Simulation summary

Co3Hf12Pt (space group Fm-3) by r²SCAN → crystal density 13.98 g/cc, average nearest-neighbour interatomic distance 2.725 angstrom, lattice parameter a 10.61 angstrom, mean separation ⟨d⟩ between platinum and its 12 closest neighbors 2.991 angstrom, mean separation ⟨d⟩ between cobalt and its 12 closest neighbors 2.957 angstrom